Calculated properties

Crystal; Space group; Method; ion-clamped dielectric constant (r²SCAN); expt.
Ca3Si4P6; P21/m; DFT (r2SCAN); 9.19; -
MgGa2SiAs4; I-42m; DFT (r2SCAN); 10.23; -
In4SnO7; Pmn2_1; DFT (r2SCAN); 4.16; -
Cu2ZnSiTe2Se2; P1; DFT (r2SCAN); 9.72; -
AgAl3As2Te2; P-4m2; DFT (r2SCAN); 8.01; -
SiBrCl2; C2/m; DFT (r2SCAN); 2.74; -
Ag2B2Se3S; C2; DFT (r2SCAN); 7.86; -
NaAsTe2; C2/c; DFT (r2SCAN); 11.58; -
orthorhombic MgSnN2; -; DFT (r2SCAN); 5.51; -
P2Cl4; P-1; DFT (r2SCAN); 3.18; -
Cu2HgGeSeS3; Cm; DFT (r2SCAN); 11.71; -
SrTeO4; Pbcn; DFT (r2SCAN); 3.11; -
CaV2O6; C2/m; DFT (r2SCAN); 3.74; -
LiPrS2; R-3m; DFT (r2SCAN); 5.53; -
ZnAlAsSe; Pmm2; DFT (r2SCAN); 7.43; -
ZB GaAs; -; DFT (r2SCAN); 11.46; electronic permittivity = 10.9 (cubic)